Calculated properties

When LuRb3BrCl5 (P1) is calculated with DFT (r2SCAN), the static dielectric constant is 6.5.